Calculated properties

- the gas-phase dissociation PHF2 → PHF + F: PBE0-D3(BJ)//ωB97X-D3(BJ) (remark: not checked against measurements) BDE(0 K) 5.02 eV
- Si–O bond rupture in Si(OH)3-OH on reaction with H3PO4 in aqueous medium, plus 3 explicit H2O, etchant conc. 1 M, proceeding associatively: PBE0-D3(BJ)/SMD//B3LYP-D4 (remark: this method missed its lab check) G(product complex) − G(separated reactants) at 25 °C 5.2 kJ/mol
- attack of H3PO4(aq) that breaks the Si–N bond of Si(OH)2F-NHSiH3 (a cluster representing silicon nitride), plus 3 explicit H2O, etchant conc. 1 M, proceeding associatively: ωB97M-V/C-PCM//B3LYP-D4 (remark: this method missed its lab check; ωB97M-V's Si-N barriers are far below those from measured etch rates) activation free energy at 25 °C (largest rise from the reactants or any earlier minimum) 34.2 kJ/mol, decadic logarithm of the Eyring–Polanyi rate per bond in s⁻¹ at 25 °C with etchant at 1 mol dm⁻³ 6.8
- amorphous indium gallium zinc oxide with an atomic ratio of In:Ga:Zn = 3:1:2, O atom (bonded to 3 In; 2.47 Å from the defect) at interstitial H (charge -1; as a hydroxyl; nearest metals Ga at 2.3 Å, In at 2.7 Å, In at 2.7 Å, Zn at 3.1 Å and In at 3.2 Å): HSE06 on r²SCAN geometries (remark: such values missed their lab check; a learned potential made the glass; metals trap two of the electrons, and in HSE06 such forms are almost never as stable as charge +1; includes a lasting rearrangement of the glass) ¹⁷O quadrupole coupling constant (C_Q) 5.51 MHz
- t-phase Hf0.5Zr0.5O2 (space group P42/nmc) with 12.5 cation% Sc and 12.5 cation% Ta, σ = 0, single SQS configuration, Hf12Zr12Sc4Ta4O64: DFT-LDA (remark: not checked against measurements) mean optical dielectric constant 5.45
- gas-phase dissociative ionization e⁻ + AlCl2(dmp) → AlCl(dmp)⁺ + Cl + 2 e⁻, dmp: 3-dimethylaminopropyl: PBE0-D3(BJ)//ωB97X-D3(BJ) (remark: not checked against measurements) Eth (thermochemical, 0 K) 10.61 eV
- ZrH2Cl + Cl⁻ channel of DEA to gaseous ZrH2Cl2: ωB97M-V//ωB97X-D3(BJ) (remark: not checked against measurements; a structure keeps a stray imaginary mode) Eth (thermochemical, 0 K) 1.61 eV
- SiO2 on the polar faces of 4H-SiC, Si atom (bonded to 1 F at 1.57 Å and 3 O at 1.60 to 1.62 Å; bonded to the added F; 3.7 Å into the amorphous SiO2 from the interface at the Si face (0001) of 4H-SiC) at an O dangling bond (backed by one Si) with F in place of the O (charge 0; 3.3 Å into the amorphous SiO2 from the interface at the Si face (0001) of 4H-SiC) in a stack: PBEsol ΔSCF on HSE06 geometries (remark: atoms' shifts narrowly missed their lab check; one small model of the interface; the frozen core made Si's shifts 12% too large in test molecules; includes this model's interface dipole) Si 2p XPS chemical shift from the mean binding energy in the defect-free 4H-SiC interior 2.65 eV, Si 2p initial-state shift with respect to the average binding energy in the interior of the 4H-SiC without the defect 0.97 eV, screening contribution to the Si 2p binding-energy shift, referenced to the average peak position inside the 4H-SiC without the defect 1.68 eV